First-principles data

Crystal  Space group  System  Theory  Bulk modulus B_0 [GPa]
WAs2  I4/mcm  -  DFT-PBEsol  175
Pt8Cu  I4/mmm  -  GFN1-xTB (tight binding)  176
TaNb2WC4  R3m  -  PET-OMAD-S (machine-learned potential)  300
VMnPd6  P4/mmm  at p = 10 GPa  SevenNet-l3i5 (machine-learned potential)  203
HfRuIn5  P4/mmm  -  DFT-PBEsol  98
Mg3HfAu4  P4/mmm  -  DFT-r2SCAN  98
Ag2Al  Cmcm  -  DFT-HSE06  92
Ta3HgN  Cmcm  -  MACE-MPA-0 (machine-learned potential)  178